| formula | symmetry | system | method | r_min(Pt–O), charge state q = 0 [Å] | r_min(Pt–O), charge state q = -2 [Å] |
|---|---|---|---|---|---|
| ferroelectric LiNbO3 | R3c | interstitial Pt | DD-RSH-CAM | 1.98 | 1.91 |